Computed values

Si, Pt$_{Si}$-Te$_{Si}$ associate, charge +1, spin 1/2, about Cs symmetry, nucleus: Pt with 3 Si at 2.32 to 2.33 Å and 1 Te at 2.59 Å, part of the defect and with the most spin by HSE06 hybrid DFT (remark: transition-metal guests' couplings missed their lab check; much of the isotropic part may be the PAW potential's error; the orbital term is left out, and may be large) → principal component of A(¹⁹⁵Pt) with the smallest absolute value 325 MHz, platinum-195 hyperfine interaction principal value of second-largest magnitude -560 MHz, largest-magnitude principal value of the ¹⁹⁵Pt hyperfine tensor -577 MHz, ¹⁹⁵Pt isotropic hyperfine coupling, core-polarization part -84.9 MHz